crystal & space group & method & cell volume per atom [Å^3/atom] \\
\hline
Ag3NbSe4 & P-43m & PBE+D3(BJ)-ATM & 28.4 \\